Calculated properties

Formula, Space group, System, Functional, Result
LuScO2, R-3m, "(11-20) surface, 3.5 Å film", r2SCAN meta-GGA, mean distance to the nearest neighbour 2.026 Å; distance between the film's outermost nuclei 1.906 Å; shortest distance between two atoms 2.001 Å
AgAuCuSn, P3m1, "(11-20) surface, 6.3 Å film", DFT (PBEsol), mean distance to the nearest neighbour 2.567 Å; distance between the film's outermost nuclei 4.318 Å; shortest distance between two atoms 2.539 Å
ordered In2S1.5Se1.5 (100) surface, C2, 9.8-Å-thick slab, HSE06 hybrid DFT, mean distance to the nearest neighbour 2.528 Å; distance between the film's outermost nuclei 8.107 Å; shortest distance between two atoms 2.467 Å
Cu4PtCo (10-10) surface, P-3m1, 9.0-Å-thick slab, r2SCAN meta-GGA, mean distance to the nearest neighbour 2.467 Å; distance between the film's outermost nuclei 7.954 Å; shortest distance between two atoms 2.362 Å
ZnPdSr2 (11-20) surface, R3m, 6.6-Å-thick slab, r2SCAN meta-GGA, mean distance to the nearest neighbour 2.822 Å; distance between the film's outermost nuclei 4.418 Å; shortest distance between two atoms 2.450 Å
Mo5V (100) surface, Cmmm, 4.4-Å-thick slab, r2SCAN meta-GGA, mean distance to the nearest neighbour 2.511 Å; distance between the film's outermost nuclei 2.087 Å; shortest distance between two atoms 2.479 Å
Au5Pd4, -, "thin film exposing the (100) face, ~8 Å thick ({110} of the parent cubic lattice), outermost Au replaced by Zn", DFT (PBEsol), mean distance to the nearest neighbour 2.695 Å; height between the outermost atoms 6.904 Å; distance from a replaced site to the nearest atom of the rest of the film 2.663 Å
LiBeN, P21/c, "(001) surface, 4.7 Å film", HSE06 hybrid DFT, mean distance to the nearest neighbour 1.638 Å; distance between the film's outermost nuclei 4.251 Å; shortest distance between two atoms 1.476 Å
Al7NiTi4 (001) surface, Immm, 12.0-Å-thick slab, r2SCAN meta-GGA, mean distance to the nearest neighbour 2.677 Å; distance between the film's outermost nuclei 9.990 Å; shortest distance between two atoms 2.651 Å
NbInO3, R-3, "atomically thin sheet, 1L nanosheet", r²SCAN+rVV10, mean distance to the nearest neighbour 2.011 Å; height between the outermost atoms 5.044 Å; lattice constant a 5.272 Å
Sn2PdCo (10-10) surface, P-3m1, 13.6-Å-thick slab, DFT (PBEsol), mean distance to the nearest neighbour 2.564 Å; distance between the film's outermost nuclei 12.04 Å; shortest distance between two atoms 2.483 Å
Au2Sb (0001) surface, P63/mmc, 12.8-Å-thick slab, r2SCAN meta-GGA, mean distance to the nearest neighbour 2.753 Å; distance between the film's outermost nuclei 11.77 Å; shortest distance between two atoms 2.728 Å
In3Se (10-10) surface, R-3m, 3.4-Å-thick slab, r2SCAN meta-GGA, mean distance to the nearest neighbour 2.849 Å; distance between the film's outermost nuclei 4.393 Å; shortest distance between two atoms 2.673 Å
Ru7Nb6Ta (110) surface, C2/m, 8.5-Å-thick slab, r2SCAN meta-GGA, mean distance to the nearest neighbour 2.579 Å; distance between the film's outermost nuclei 7.689 Å; shortest distance between two atoms 2.476 Å
α-cristobalite BeF2 (001) surface, P41212, 9.9-Å-thick slab, HSE06 hybrid DFT, mean distance to the nearest neighbour 1.504 Å; distance between the film's outermost nuclei 9.037 Å; shortest distance between two atoms 1.400 Å
AgSbS2 (001) surface, P2/c, 10.8-Å-thick slab, HSE06 hybrid DFT, mean distance to the nearest neighbour 2.460 Å; distance between the film's outermost nuclei 9.319 Å; shortest distance between two atoms 2.385 Å